Simulation summary

| compound | case | method | remark | q (stable for all EF in the 4H-SiC gap) [e] |
|---|---|---|---|---|
| C on Si's site near the interface of SiO2 on 4H-SiC(1-100) | 2.7 Å into the amorphous SiO2 from interface 1, at a site bonded to 4 O | r2SCAN | one site in one model; shallow levels aren't counted | 0.00 |